Task: estimate the r2SCAN with semicore states result for an O atom (bonded to 3 Ga at 1.82 to 2.06 Å) in amorphous In-Ga oxide (In:Ga = 1:2) (defect-free, quenched sample 6) (remark: such values missed their lab check; a learned potential made the glass; the sign means little, as η is near 1).
Answer: quadrupole coupling C_Q of ¹⁷O -4.95 MHz

Task: estimate the DFT-r2SCAN result for an O atom (bonded to 1 Ga and 3 Zn; 2.44 Å from the defect) at an O vacancy (charge +2; the missing O was bonded to 5 Zn; nearest metals Zn at 2.3 Å, Zn at 2.3 Å, Zn at 2.4 Å, Zn at 2.6 Å and Zn at 2.7 Å) in amorphous Ga-Zn-O with Ga:Zn = 1:5 (remark: such values missed their lab check; a learned potential made the glass; includes a lasting rearrangement of the glass).
Answer: quadrupole coupling C_Q of ¹⁷O -3.55 MHz and field-gradient asymmetry η 0.52

Task: estimate the DFT-r2SCAN result for an O atom (bonded to 4 Zn; 3.79 Å from the defect) at an O vacancy (charge 0; the missing O was bonded to 1 In and 3 Zn; nearest metals Zn at 1.6 Å, In at 1.6 Å, Zn at 2.2 Å, Zn at 2.8 Å and In at 3.3 Å) in amorphous In-Zn-O with In:Zn = 1:2 (remark: such values missed their lab check; a learned potential made the glass; it may ionize in a larger cell).
Answer: quadrupole coupling C_Q of ¹⁷O 1.85 MHz and field-gradient asymmetry η 0.45

Task: estimate the DFT-r2SCAN result for an O atom (bonded to 3 In; 3.48 Å from the defect) at an O vacancy holding one H (charge -1; as H on metal; the missing O was bonded to 1 In, 1 Ga and 1 Zn; nearest metals Ga at 1.5 Å, Zn at 1.9 Å, In at 2.0 Å, Zn at 3.4 Å and Zn at 3.7 Å) in a-InGaZnO (In:Ga:Zn = 2:1:2) (remark: such values missed their lab check; a learned potential made the glass; it may ionize in a larger cell; metals trap two of the electrons, and in HSE06 such forms are almost never as stable as charge +1).
Answer: quadrupole coupling C_Q of ¹⁷O 3.90 MHz and field-gradient asymmetry η 0.60